DFT results

At the r2SCAN meta-GGA level, a (110) slab of Ti₃InAl₂ [P4/mmm] (slab thickness = 6.1 Å) shows a surface energy of 1.7 J/m². According to r2SCAN meta-GGA, W substituting for Ni (site 1 of 2) in BaNi4O8 [R-3m] (25% W) has a lattice constant a of 5.857 Å, a lattice constant c of 18.75 Å, a mean distance from the doped site to its 6 nearest neighbours of 1.929 Å and a change in volume per atom of 5.164 %. According to r2SCAN meta-GGA, Y substituting for Sc in C15 ScAl2 [Fd-3m] (1 in 8) has a density of states within about 0.4 eV of the Fermi level of 0.499 states/eV per atom. According to HSE06 hybrid DFT, V₆Cr₂Mo₃In [Immm] has a volume of 14 Å³ per atom. According to HSE06 hybrid DFT, In₂BiSe₄ [Imma] has a density of states within about 0.4 eV of the Fermi level of 0.227 states/eV per atom. According to r2SCAN meta-GGA, a neutral Cs vacancy in Cs2KRhCl6 [Fm-3m] (40-atom cell) has a mean outward shift of the defect site's first shell of neighbours of 0.160 Å and a largest shift of a host atom of 0.232 Å. At the DFT-LDA level, NiSn2 [Pnma] shows a density of states within about 0.4 eV of the Fermi level of 0.495 states/eV per atom. According to r2SCAN+rVV10, RuPdGaAl [Pmmm] has a density of states within about 0.4 eV of the Fermi level of 0.284 states/eV per atom. At the MACE-MPA-0 (machine-learned potential) level, Zr₈Zn₄InGa₃ [Immm] shows a formation energy of -0.4 eV per atom. At the mTASK level, Na₃AsS₄ [Pmn2₁] shows a median energy of the optical transitions of 10.07 eV. According to DFT (PBEsol), the (010) surface of Y3Au2Ge4 [C2/m] (6.6 Å film) has a work function of 4.2 eV. According to HSE06 hybrid DFT, a thin (101̄0)-oriented layer of PbSnS₂ (roughly 8 Å in thickness, a {211} face of the cubic parent, outermost lead substituted with strontium) has an ionization energy of 3.7 eV. According to HSE06+D3(BJ), I substituting for Se in WMoS3Se [P-3m1] (1 in 6) (remark: doubtful) has a net spin moment of the cell of 0.500 μB and a largest spin moment on one atom of 0.111 μB. According to PET-OMat-S (machine-learned potential), Ti5In2Bi [I4/mmm] has a bulk modulus of 99 GPa. According to r2SCAN meta-GGA, CaPd₃Al₂ [P6/mmm] (remark: doubtful) has a density of states within about 0.4 eV of the Fermi level of 0.267 states/eV per atom. According to DFT (PBEsol), the (11-20) surface of corundum-type V2O3 [R-3c] (7.2 Å film) (remark: doubtful: the cells may be in different spin or electronic states, so their differences needn't come from the stated change) has a magnetic moment of 0.1 μB per atom. At the MS0 level, Ti₂CoIrGe₂ [Pmc2₁] (remark: doubtful: it includes the strain energy of another functional's geometry) shows a formation energy of -0.7 eV per atom. At the vdW-DF-cx level, RbAgZnSe₂ [C2/m] shows a computed widest gap near the Fermi level of 1.523 eV and a computed gap between filled and empty levels of 1.523 eV. At the DFT-LDA level, a neutral H interstitial in hcp Mg [P63/mmc] (36-atom cell) shows a density of states within about 0.4 eV of the Fermi level of 0.333 states/eV per atom. At the DFT (PBEsol) level, the (100) surface of Ti4MoIr3 [I4/mmm] (10.9 Å film) shows a work function of 4.6 eV. According to HISS+SOC, a (010) slab of MgCd₂STe₂ [Cm] (slab thickness = 6.6 Å) has a computed band gap of 3.0 eV. At the vdW-DF-C09 level, a neutral selenium vacancy in a sheet of PtPdTe₃Se (supercell of 24 atoms) (remark: doubtful) shows a work function of 5.5 eV. At the DFT (PBEsol) level, HfPdGe [Pnma] shows a bulk modulus of 173 GPa. At the PBE0 level, ScZn₃InO₆ [R3m] shows a computed widest gap near the Fermi level of 3.761 eV and a computed gap between filled and empty levels of 3.761 eV. At the rMS-RPBEl level, a (101̄0) slab of In₂Se [P3̄m1] (slab thickness = 10.5 Å) shows a density of states within about 0.2 eV of the Fermi level of 0.206 states/eV per atom. At the DFT (PBEsol) level, Zr₄FeCo [I422] shows a density of states within about 0.4 eV of the Fermi level of 1.089 states/eV per atom. At the PET-OMat-S (machine-learned potential) level, Y2ZnSn [P21/m] (remark: without LO-TO splitting) shows a highest zone-center phonon of 175 cm⁻¹. At the WC level, a (001) slab of RhPt₈Al₂ [C2/m] (slab thickness = 17.7 Å) shows a work function of 4.8 eV. According to r2SCAN meta-GGA, the (010) surface of SiGe [Cm] (7.9 Å film, hydrogen-capped) has a surface energy relative to the bulk and H2 molecules of 0.232 J/m². According to HSE06 hybrid DFT, a zirconium-on-scandium substitution in Sc₂IrCu [Fm3̄m] (1 out of 16) (remark: doubtful: it includes the strain energy of another functional's geometry) has a substitution energy of 0.2 eV. At the r2SCAN+SOC level, a neutral native carbon interstitial in TiHf₅C₅N [P2/m] (supercell of 24 atoms) shows a density of states within about 0.4 eV of the Fermi level of 0.170 states/eV per atom. According to r2SCAN meta-GGA, a (010) slab of ordered InP₀.₂₅As₀.₇₅ [Cm] (slab thickness = 4.3 Å) has a mean distance to the nearest neighbour of 2.547 Å, a distance between the film's outermost nuclei of 2.813 Å and a shortest distance between two atoms of 2.489 Å.